pristine palladium (110) surface, recoil ejection of Pd from the surface, kick along the outward normal to the Pd atom, which has 7 Pd-Pd bonds to the surface and is outermost, 0.86 nm² cell at 0 K by r²SCAN molecular dynamics (remark: not checked against measurements; r2SCAN probably overstates the slab's magnetism) → outward E_kin of Pd after escape (estimate for 5.061 eV recoil) 0.18 eV, outward E_kin of Pd after escape (estimate for 6.697 eV recoil) 1.91 eV